r2SCAN + T-matrix and Boltzmann transport gives Hf on Si's site in 3C-SiC (F-43m) (neutral, 1e20 defects/cm³, 300 K, relaxation-time approximation) (remark: this method missed its lab check) a phonon frequency at 50% thermal conductivity accumulation of 6.0 THz and a Λph at 50% cumulative κph of 96 nm.